When the gas-phase abstraction SiCl(CH3)3 + CF3 → SiCl(CH2)(CH3)2 + CHF3 is calculated with transition-state theory with Eckart tunneling on PBE0-D3(BJ)//ωB97X-D3(BJ), the base-10 logarithm of the limiting high-pressure rate constant k∞ in cm³ molecule⁻¹ s⁻¹ at 100 °C is -17.0, the base-10 logarithm of the limiting high-pressure rate constant k∞ in cm³ molecule⁻¹ s⁻¹ at 200 °C is -16.5, the base-10 logarithm of the limiting high-pressure rate constant k∞ in cm³ molecule⁻¹ s⁻¹ at 300 °C is -16.1 and the base-10 logarithm of the limiting high-pressure rate constant k∞ in cm³ molecule⁻¹ s⁻¹ at 400 °C is -15.7.

When an Al atom (bonded to 3 Cl, and to 2 O of the surface) of intact adsorbed AlCl3 on Al₂O₃ (amorphous, bare surface) (adsorbed at a surface density of 0.90 × 10¹⁴ per cm²) is calculated with PBEsol ΔSCF on r2SCAN+rVV10 geometries (remark: its lab check passed, but had no case like this; one small patch, and a learned potential made the glass; partly dissociated, with a bond stretched by over 18%; a bond of the surface opens), the Al 2p3/2 CLS relative to the substrate component is 1.08 eV.

We ran LDA on PBEsol geometries on nickel atoms randomly occupying silicon lattice sites in dinickel silicide [#62] (36% Si-site defects, equivalent to 12.0 in every 100 lattice sites, spins initialized ferromagnetically) (remark: a cell changed shape, which a film might not allow) and found that its mean absolute value of the on-site magnetic moments mi is 0.00 μ_B and its maximum magnitude of the on-site magnetic moment is 0.02 μ_B.

We ran HSE06 ΔSCF on r2SCAN+rVV10 geometries on a surface O atom (bonded to H and Zn, and to In of the adsorbate; donating an H bond to O; 0.6 Å above the adsorbate-free surface's top heavy atom) beside the adsorbed product of the step O-H* + In(NMe2)3 → O-In(NMe2)2* + HNMe2 on hydroxylated (0001) surface of wurtzite ZnO with 5.6 bridging OH groups per nm² (adsorbed at a surface density of 0.92 × 10¹⁴ per cm²) (remark: its lab check passed, but had no case like this; the slab has an unscreened polarization field; the slab's own field lowers the top's lines by roughly 0.2 eV against the substrate's; the product may have lower forms) and found that its EB(O 1s) (adsorbate-free surface E_vac = 0, calibrated to one experimental line) is 534.02 eV and its O 1s CLS relative to the substrate component is 0.91 eV.

We ran r²SCAN on a Ga atom (bonded to 4 O; 2.97 Å from the defect) at an O vacancy holding two H (charge 0; as two H on metals; the missing O was bonded to 4 In; nearest metals In at 2.2 Å, In at 2.2 Å, In at 2.3 Å, In at 2.4 Å and Ga at 3.7 Å) in amorphous In-Ga oxide (In:Ga = 2:1) (remark: such values missed their lab check; a learned potential made the glass) and found that its ⁷¹Ga quadrupolar coupling constant C_Q is 14.0 MHz and its asymmetry ηQ of the quadrupole coupling tensor is 0.41.

We ran HSE06 on Hf on Ga's site in zinc-blende GaP [F-43m] (charge 0, spin 1/2, about D2 symmetry, nucleus: Ga with 4 P at 2.35 to 2.37 Å, 3.92 Å from the atom with the most spin, mean of 4 alike) (remark: the isotropic part lacks core polarization) and found that its ⁶⁹Ga principal hyperfine coupling constant (smallest in magnitude) is 212 MHz, its ⁶⁹Ga principal hyperfine coupling constant (second largest in magnitude) is 212 MHz and its largest-magnitude principal value of the ⁶⁹Ga hyperfine tensor is 226 MHz.

When Zr on Pd's site in amorphous Pd80Si20 (mean over sites) is calculated with r²SCAN (remark: not checked against measurements; a learned potential made the glass; some hops end in hardly any well; sites were chosen for an easy hop of the host's atom), the Em (hop into adjacent Pd vacancy) is 0.38 eV.

When a C atom (in C6H14N; bonded to 3 H and C; one of 4 alike) of the adsorbed product of the step SiH3(NiPr2) → SiH3* + NiPr2* on clean TiN(100) surface (adsorbed at a surface density of 0.86 × 10¹⁴ per cm²) is calculated with r2SCAN ΔSCF on r2SCAN+rVV10 geometries (remark: not checked against measurements; the product may have lower forms), the ΔBE_initial(C 1s) vs C bonded to 3 H and C in gas-phase SiH₃(NiPr₂) (adsorbate-free surface WF added) is -0.46 eV.

When an O atom (bonded to 2 Ga and 1 Zn at 1.84 to 2.08 Å) in amorphous Ga-Zn-O with Ga:Zn = 5:1 (defect-free, melt-quenched sample 8) is calculated with LAK on r2SCAN geometries (remark: such values missed their lab check; a learned potential made the glass), the C_Q(¹⁷O) is 5.10 MHz.

When the band of the antisymmetric C-H stretch of CH3 bonded to Si (4 modes per cell) at the reacting site after the step O-H* + SiMe3(OEt) → O-SiMe2(OEt)* + CH4 on amorphous SiO2 with 4.1 OH per nm² (1.5 nm² cell) is calculated with PBEsol (remark: such values missed their lab check in r2SCAN+rVV10; one small patch, and a learned potential made the glass; the product may have lower forms), the harmonic vibrational frequency (intensity-weighted average) is 3044 cm^-1.

When the Clᵢ defect in calcium fluoride [#225] (in the lowest-lying minimum on its diffusion path) is calculated with HSE06 (remark: not checked against measurements), the relaxation volume at charge +1, Fermi level at the top of the valence band is 27.8 Å^3 and the Ω_rel for q = +1 with EF at the conduction-band minimum is 40.0 Å^3.

We ran r2SCAN+rVV10 on rescaled PBEsol geometries on a foreign Pb atom on the (111) crystal face of copper [#225] (unreconstructed vicinal (557) surface, A-type steps, terrace width 12.4 Å, one Pb per 7.6 Å of step length, relative to Pb substituting for a surface Cu atom at the terrace center) (remark: not checked against measurements; sensitive to the k-mesh) and found that its site energy E_site of an impurity substituting for a host Cu atom in the step-edge row is -0.34 eV, its substitutional site energy at a surface-layer Cu position at the step bottom is 0.48 eV, its E_site (solute adatom attached to the step, μ_Cu = E_bulk per atom) is -0.26 eV and its E_site (solute adatom on the terrace, μ_Cu = E_bulk per atom) is 0.36 eV.

When SiHCl₂ on Me-amd-precovered Co/Si-terminated CoSi(100) (3.2 Me-amd/nm²) (1.56 nm² cell, Me-amd: N,N'-dimethylacetamidinate) is calculated with rev-vdW-DF2 (remark: the layer has a lower arrangement that the search missed), the net atoms-in-molecules (AIM) charge of the adsorbate is -0.40 e, the work function change upon adsorption, ΔΦ is 0.55 eV and the highest adsorbate normal-mode frequency (harmonic approximation) is 1996 cm^-1.

We ran r2SCAN molecular dynamics on one impact of a neutral 15 eV Ar atom on initially bare W(110), after adding 14.2 F per nm² (incident along the normal, aimed at a point 0.1 Å from the middle of the widest gap between the top atoms, on a line that passes 1.92 Å from F 1.6 Å above the top and 1.74 Å from F 1.2 Å above the top, slab at 0 K, depths below the host's highest atom, negative above it) (remark: one trajectory, not a mean) and found that its potential energy gain after 1.3 fs is -0.03 eV, its potential energy gain after 8.9 fs is 0.07 eV, its potential energy gain after 16.6 fs is 0.92 eV, its potential energy gain after 24.4 fs is 3.41 eV, its potential energy gain after 35 fs is 7.03 eV and its potential energy gain after 41.5 fs is 10.20 eV.

We ran PBEsol ΔSCF on r2SCAN+rVV10 geometries on an O atom (bonded to Ru; one of 2 alike) of intact adsorbed RuO4 on (1̄11)-oriented monoclinic HfO₂ with a hydroxylated surface holding 2.3 terminal OH, 2.3 bridged OH and 2.3 H₂O per square nanometre (adsorbed at a surface density of 0.76 × 10¹⁴ per cm²) (remark: its lab check passed, but had no case like this; a bond of the surface opens; less sure, as electrons probably drifted into a level that the hole pulls down) and found that its EB(O 1s) (adsorbate-free surface E_vac = 0, calibrated to one experimental line) is 536.02 eV and its O 1s CLS relative to the substrate component is 1.13 eV.

We ran PBEsol on Co_2 supported on Ge(100)(2×1)-H, two H per dimer (one on each dimer atom) (lowest-energy structure found, surface reactions included) (remark: the same calculation in r2SCAN+rVV10 missed its lab check; an atom lies within the surface; includes the cost of raising sunken adatoms to the surface; it reacts with the surface, and a lower structure may well be missing) and found that its Eb = [n E_adatom/slab − E_cluster/slab − (n − 1) E_slab]/n is 0.44 eV.